Simulation summary

When sodium selenate (space group Fddd, no. 70) is calculated with DFT-r2SCAN, the ΔH_f is -1.49 eV/atom. As measured, it has a formation enthalpy of -1069 kJ/mol, or -1.5828 eV/atom (298 K). We ran DFT-r2SCAN on BaMo₃B₃ (space group Pm-3n, no. 223) and found that its calculated band gap is 0.00 eV. When a (010) slab of YCoGa₂ (space group Cmcm, no. 63) is calculated with learned potential, on a structure that it relaxed and DFT didn't, the ΔE_N* (MLFF energy and relaxation, not DFT-relaxed) is -0.72 eV. We ran VASP (PBEsol) on CuAlS₂:Li ([Li] = 10^18.8 cm⁻³, growth temperature 650 °C, anion share 1, Cu share 0.75) (remark: a lower limit) and found that its log10 of the solubility limit in cm⁻³ is 21.50.